With PBEsol, we obtain for trigonal Ba₂SrSb₂ (P-3m1, No. 164) a formation energy of -1.01 eV per atom.
Calculations on tetragonal Y₃AgZn₂ (P4/mmm, No. 123) with r²SCAN yield a formation energy of -0.39 eV per atom.
With HSE06, we obtain for orthorhombic V₆W₅Mo (Immm, No. 71) (remark: doubtful: it includes the strain energy of another functional's geometry) a formation energy of -0.10 eV per atom.
With r²SCAN, we obtain for monoclinic AgIr₂Cu₂₁ (P2/m, No. 10) a formation energy of 0.06 eV per atom.
Calculations on Ta2Ir2AlSb (I-42d) with PET-MAD-S 1.6 (machine-learned potential) yield a formation energy of -0.64 eV per atom.
Calculations on an ultrathin sheet of triclinic MgBi₂F₁₂ (P-1, No. 2) (1 layer) with r²SCAN+D3(BJ) yield a formation energy of -2.34 eV per atom.
With r²SCAN+SOC, we obtain for Pt3Zn2 (R-3m) (remark: doubtful: it includes the strain energy of another functional's geometry) a formation energy of -0.38 eV per atom.
Calculations on tetragonal TiNbRh₆In₄ (I4/mmm, No. 139) with TM yield a formation energy of -0.54 eV per atom.
Calculations on orthorhombic In₄Au₈BiSb₃ (Fmm2, No. 42) with PBEsol yield a formation energy of -0.14 eV per atom.
With HSE06, we obtain for Cd2OS (Cm) a formation energy of -0.86 eV per atom.
Calculations on tetragonal ordered Cs₀.₅K₀.₅AgF₃ (I422, No. 97) with WC (remark: doubtful: it includes the strain energy of another functional's geometry) yield a formation energy of -1.87 eV per atom.
With rev-vdW-DF2, we obtain for rhombohedral SiSb₂Te₄ (R-3m, No. 166) a formation energy of -0.04 eV per atom.